Within DFT-PBEsol, the (110) surface of La2ZnIn in P4/mmm (8.0 Å film) is found to have a vacuum work function of 3.23 eV.
Within DFT-PBEsol, a (001) surface slab of WPd4 (~8 Å thick, outermost Pd replaced by Ni) is found to have a vacuum work function of 4.76 eV.